monoclinic HfO2 (P21/c), Si on Hf's site next to Sr on Hf's site
functional: HSE06
remark: some electrons of Si_Hf–Sr_Hf(-4) may be the host's own; some electrons of Si_Hf(-2) may be the host's own
binding energy of the complex (> 0 is attractive) for Fermi energy at the conduction band edge: -0.24 eV